DFT results

Q: What does vdW-DF-cx give for Rh2CdHg3 [Cmmm] (+3% uniaxial strain along [010], other dimensions held)?
A: The mean density of states in a window of roughly ±0.2 eV centred on EF is 0.410 states/eV per atom.

Task: estimate the LAK result for Ti2Rh [I4/mmm] (-2.4% biaxial strain in the (001) plane) (remark: doubtful: the average over energy may be far from the value at the Fermi level itself, and can even change the other way).
Answer: mean density of states in a window of roughly ±0.2 eV centred on EF 0.430 states/eV per atom